First-principles data

MACE-MPA-0 (machine-learned potential) gives Ti4AlC2As (space group P-6m2) a ΔEf of -0.83 eV per atom. SCAN gives hexagonal CsNaS (space group P-6m2, #187) an electron effective mass of 0.33 m_e.